Calculated properties

With MACE-MPA-0 (machine-learned potential), we obtain for LiIrPb2O6 (space group R3) (remark: doubtful: it relaxed to a cell whose proportions differ from the given one's by over 8%) an elastic tensor component C44 of 22.94 GPa, a Poisson's ratio (Voigt–Reuss–Hill average) of 0.252, a longitudinal sound velocity vl (polycrystalline) of 3.098 km s⁻¹, a speed of sound (shear waves, polycrystal) of 1.785 km s⁻¹ and an elastic-constant Debye temperature TD of 242.5 K. Calculations on MnNi5Ga4 (space group P4/mmm) (at 20 gigapascals) with SevenNet-0 (machine-learned potential) yield an average volume per atom of 11.2 Å³ per atom.